DFT results

At the HSE06 hybrid DFT level, ordered AlP<sub>0.75</sub>As<sub>0.25</sub> (space group R-3m) shows a theoretical energy band gap of 0.00 eV.

At the rVV10 level, Pb<sub>2</sub>SBr<sub>2</sub> (space group R-3m) shows an elastic stiffness coefficient c<sub>13</sub> of 18.11 GPa, an elastic stiffness coefficient c<sub>33</sub> of 31.88 GPa, an elastic stiffness coefficient c<sub>44</sub> of 12.71 GPa and a Poisson's ratio ν<sub>H</sub> in the Hill approximation of 0.295.

At the DFT (PBEsol) level, HfNbNiSi3 (space group Amm2) shows a Debye temperature from elastic constants of 429.1 K.

At the SOGGA level, AuSr<sub>2</sub>P (space group Fm-3m) shows a B<sub>0</sub> of 52 GPa.

According to HSE06 hybrid DFT, InCaO<sub>2</sub>Cl (space group C2/m) has a volume of 18.5 Å3/atom.

According to DFT-LDA, PbBa<sub>4</sub>O<sub>5</sub> (space group I4) (remark: doubtful: it includes the strain energy of another functional's geometry) has a heat of formation of -2.49 eV/atom.

At the r2SCAN meta-GGA level, Cd2Hg3Te5 (space group R3m) (-1% biaxial strain in the (0001) plane) shows an energy relative to the unstrained structure of 1.616 meV/atom and an average in-plane stress (tensile positive) of -0.739 GPa.

In experiments on unstrained WS2 (3R, R3m), the optical gap is 2.07 eV. According to DD-RSH-CAM, rhombohedral WS<sub>2</sub> (+2.4% uniaxial strain along [1-100]) has a theoretical energy band gap of 1.47 eV.

At the r2SCAN+rVV10 level, AlCd<sub>2</sub>NaSe<sub>3</sub>S (space group Cm) shows a heat of formation of -1.00 eV/atom.

At the PET-OMat-S (machine-learned potential) level, Co<sub>4</sub>As<sub>2</sub>P<sub>2</sub>SeS<sub>3</sub> (space group P1) shows a heat of formation of -0.47 eV/atom.

According to r2SCAN meta-GGA, ZrHfSi<sub>2</sub>O<sub>8</sub> (space group I-4) (+2.4% biaxial strain in the (001) plane) has an energy relative to the unstrained structure of 17.18 meV/atom and an average in-plane stress (tensile positive) of 11.32 GPa.

According to MS1, Ga<sub>2</sub>Ba<sub>3</sub>O<sub>6</sub> (space group I4/mmm) has a conduction-band effective mass of 0.35 m₀.